Calculated properties

With r2SCAN+rVV10, we obtain for a Mo monomer at a close-packed step on Au(100) (remark: this method missed its lab check on barriers; the adatom is metastable, as it's lower once it enters or rearranges the surface) a barrier to adatom hopping along the ascending step edge, on the lower terrace side of 0.454 eV. With r2SCAN on HSE06 geometries, we obtain for the (Hf_In + V_In) complex in bixbyite indium oxide in Ia-3 (charge -1, spin 1/2, on the In site with 6 O at a mean 2.18 Å and the In site with 6 O at a mean 2.19 Å, about C1 symmetry, nucleus: In with 6 O at 2.14 to 2.20 Å, 4.5 Å from the atom with the most spin) (remark: this charge is never the stable one; the isotropic part lacks core polarization) a Fermi contact hyperfine parameter a of ¹¹⁵In of -34.2 MHz and a b(¹¹⁵In) (A∥ = a + 2b) of 1.47 MHz. Calculations on the O primary knock-on atom (PKA) in disilicon dinitride oxide (sinoite-type, a > b > c, coordinated by 2 Si, 200-atom cell, T = 0 K, initial velocity along [-0.15 1 0.99], 64° from a bond vector toward a neighbor, aimed to miss the O atom 3.3 Å ahead by 0.7 Å) with r2SCAN molecular dynamics yield a maximum displacement of the primary knock-on atom after a recoil of 11.9 eV of 1.96 angstrom, a maximum displacement of the primary knock-on atom after a recoil of 14.3 eV of 2.40 angstrom, a maximum displacement of the primary knock-on atom after a recoil of 15.7 eV of 3.41 angstrom and a maximum displacement of the primary knock-on atom after a recoil of 17.2 eV of 4.09 angstrom. With PBEsol ΔSCF on r2SCAN geometries, we obtain for the (Be_Al + V_As) complex in zinc-blende aluminum arsenide (charge +2, atom: As with 1 Be at 2.21 Å and 3 Al at 2.45 to 2.48 Å, 2.2 Å from the defect) (remark: such values missed their lab check; one k-point can split like atoms by about 0.3 eV) an As 3d core-level binding energy shift from the defect-free crystal of 0.39 eV. With ωB97M-V/SMD//B3LYP-D4, we obtain for the aqueous SiF3-OSi(OH)3 + F⁻ reaction (Si–O cleavage, SiO2 cluster model) (with 6 extra explicit water molecules and 1 M etchant, via an associative route) (remark: this method missed its lab check; in ωB97M-V/SMD it lies below a neighboring minimum, so is no barrier from that side) a free energy of the third activated complex (H transfer) relative to the sum of the individual reactant free energies at 25 °C of -32.3 kJ mol⁻¹ and a ΔG(isolated reactants → H-transfer TS4) at 25 °C of -28.5 kJ mol⁻¹. With r2SCAN on r2SCAN+rVV10 geometries, we obtain for a surface O atom (bonded to 2 Ti, and to Zr of the adsorbate; 1.3 Å below the adsorbate-free surface's top heavy atom; one of 2 alike) beside the adsorbed product of the step O-H* + Zr(NMe2)4 → O-Zr(NMe2)3* + HNMe2 on anatase TiO2(001) hydroxylated to 4.7 terminal OH groups/nm² (0.78 nm⁻² coverage) (remark: the real surface's full reconstruction is left out; the product may have lower forms) a Bader charge on O in the ground state of -1.17 e, a q_Bader(O) with the core hole (hole charge included) of -0.76 e and a CLS_max − CLS_min for O 1s over like atoms (initial state) of 0.21 eV. With r2SCAN+rVV10, we obtain for a Cl atom (in Cl3Si; bonded to Si) of reacted SiCl4 (split into Cl3Si (on Hf and O) and Cl (with no bond to the surface)) on hydroxylated monoclinic HfO2(-111), with 2.3 terminal OH, 2.3 bridging OH and 2.3 H2O per nm² (coverage 0.76 per nm²) (remark: other products may be lower) a Cl–Si bond length of 2.12 angstrom and a z coordinate relative to the highest non-hydrogen atom of the slab without adsorbate of 2.3 angstrom. Calculations on the point defect Au_Ti in antiferrodistortive strontium titanate (total magnetization (μB): 0 for q = -1, 1 for q = -2) with DD-r2SCAN (remark: one charge is never the lowest (negative U); depends on the cell's size; may include a distortion of the host itself; from an extrapolated curve; such barriers missed their lab check, and real ones can be far lower) yield a classical hole trapping barrier from configuration-coordinate potential energy curves, defect charge -2 before capture of 0.48 eV.